Calculated properties

Si, substitutional Cr (Cr_Si), charge -1, spin 3/2, about C3v symmetry, nucleus: Si with 3 Si at 2.32 to 2.36 Å and 1 Cr at 2.43 Å, 2.43 Å from the atom with the most spin, mean of 3 alike
functional: DD-PBE0 on HSE06 geometries
site spin magnetisation (Voronoi-cell integration): -0.085 electrons